Calculated properties

[transition-state theory on HSE06-D3(BJ)//r2SCAN+rVV10] a-HfO₂ with an OH site density of 6.7 sites/nm², reaction O-[C3H9Si]* + HfCp(OMe)3 → O-Hf(C5H5)(OMe)2* + [C3H9Si]OMe (HfCp(OMe)3 = (cyclopentadienyl)trimethoxohafnium) at a full inhibitor layer of (dimethylamino)trimethylsilane (bound by SiMe3(NMe2) + H* → SiC3H9* + C2H7N; 2.5 per nm²), A = 1.19 nm², P = 10 Pa (remark: not checked against measurements; from a constrained structure, not a true saddle; one patch of a glass that a learned potential made; with estimated vibrations): base-10 logarithm of the unimolecular rate constant from the adsorbed state in s⁻¹ at 250 °C = -6.4
[transition-state theory on r2SCAN+rVV10] pristine W(110), reaction C6H5* + H2O → C6H6 + OH* at a full inhibitor layer of C6H6 (bound by C6H6 → C6H5* + ½ H2; 2.7 per nm²), A = 1.48 nm², P = 10 Pa (remark: this method missed its lab check on layers' densities and losses; includes a rearrangement of the surface): Arrhenius activation energy referenced to the adsorbed state at 250 °C = 0.02 eV, log10 of the prefactor of the reaction from the adsorbed state in s⁻¹ at 250 °C = 12.8, base-10 logarithm of the unimolecular rate constant from the adsorbed state in s⁻¹ at 250 °C = 12.6
[r2SCAN+rVV10] TiN(100) (clean surface), reaction MoCl5 → MoCl4* + Cl* at a full inhibitor layer of 2,2,6,6-tetramethyl-3,5-heptanedione (enol) (bound by Hthd → C11H19O2* + ½ H2; 1.7 per nm²), less one molecule per cell,, in-plane cell area 1.78 nm² (remark: its electronic state is in doubt): Bader charge on the reacting Ti atom in the transition state = 1.78 e, Bader charge on the reacting Mo atom in the transition state = 1.35 e, Bader charge on the reacting Cl atom in the transition state = -0.69 e
[optB88-vdW//r2SCAN+rVV10] bare Cu(111), reaction Cu(dmap)2 → Cu(dmap)* + dmap* (Cu(dmap)2 = bis(1-dimethylamino-2-propoxo)copper), 1.48 nm² cell (remark: r2SCAN+rVV10 missed its lab check on barriers; a higher saddle may lie on the way): apparent activation energy relative to the separated reactants = -1.91 eV
[transition-state theory on r2SCAN+rVV10] a-SiO₂ with an OH site density of 4.1 sites/nm², reaction [C8H18O3P]* + Ru(tmm)(CO)3 → [C8H18O3P]Ru(tmm)(CO)2* + CO (Ru(tmm)(CO)3 = tricarbonyl(trimethylenemethane)ruthenium) at a full inhibitor layer of octylphosphonic acid (bound by OctPO3H2 + OH* → PC8H18O3* + H2O; 4.1 per nm²), less one molecule per cell,, A = 1.45 nm², P = 10 Pa (remark: not checked against measurements; an unconfirmed saddle; one patch of a glass that a learned potential made; the reference layer relaxed to a lower form; the slab has a lower form; with estimated vibrations): Arrhenius activation energy referenced to the adsorbed state at 250 °C = 2.20 eV, log10 of the prefactor of the reaction from the adsorbed state in s⁻¹ at 250 °C = 11.9, base-10 logarithm of the unimolecular rate constant from the adsorbed state in s⁻¹ at 250 °C = -9.3, log10 of the back-reaction rate constant in s⁻¹ at 250 °C = 10.2, log10 of the reaction probability per surface collision at 250 °C = -22.6
[HSE06-D3(BJ)//r2SCAN+rVV10] amorphous Si3N4 with 4.3 NH2 and 4.3 NH per nm², carrying the product of CoCp(CO)2 → Co(C5H5)(CO)* + CO, reaction Co(C5H5)(CO)* + H2 → CoH(CO)* + CpH, in-plane cell area 1.16 nm² (remark: not checked against measurements; its edge-sharing tetrahedra may be unusually reactive; one patch of a glass that a learned potential made; the precursor's own reaction is doubtful; the reference surface relaxed to a lower form; the slab has a lower form): energy of the adsorbed products relative to the separated reactants = 0.67 eV, ΔEr for non-interacting reactants going to non-interacting products = 1.14 eV, annealed-surface reaction energy, separated reactants to separated products = 1.09 eV, energy required to desorb the gaseous product = 0.47 eV
[transition-state theory on rev-vdW-DF2//r2SCAN+rVV10] Ru(0001), with a quarter layer of O in hcp hollows (2×2), MoO2Cl2 adsorbed on a full inhibitor layer of (dimethylamino)trimethylsilane (bound by SiMe3(NMe2) → SiC3H9* + C2H6N*; 1.1 per nm²), less one molecule per cell,, 1.76 nm² cell (remark: not checked against measurements; with estimated vibrations): Arrhenius activation energy of molecular desorption at 400 °C = 1.90 eV, log10 of the molecular desorption rate constant in s⁻¹ at 250 °C = -1.2, log10 of the molecular desorption rate constant in s⁻¹ at 400 °C = 3.0, log10 of the molecular desorption rate constant in s⁻¹ at 550 °C = 5.5